interstitial Ti atom in amorphous hydrogenated silicon nitride, a-SiN:H, containing 20 at.% H, charge +3 e, most stable site in each amorphous cell, cell-averaged / DFT (r2SCAN) (remark: this method missed its lab check; the glass is a bond-switching model) / distance from Ti to its nearest neighbor: 1.96 Å